| Compound | System | Theory | Remark | Result |
|---|---|---|---|---|
| t-ZrO2 (112) slab in vacuum (P42/nmc, 8 cation layers) | indexing cell 3.6 Å × 3.6 Å × 5.2 Å, HF uptake of 3 per 37 Å² per side | r2SCAN+rVV10 | not checked against measurements; the bare film is only metastable; it may have no barrier to the lower form; sensitive to the arrangement of H; only metastable | change in ionisation energy from the bare film (from the bulk band edge, mean of both faces) 0.90 eV |
| interstitial hydrogen near the SiO2/Si(111) heterointerface | 9.0 Å from interface 2 into the Si, q = +1: bonded to 2 Si, q = -1: bonded to 1 Si | HSE | one site in one model; this method missed its lab check | effective correlation energy U (charge 0) -0.24 eV |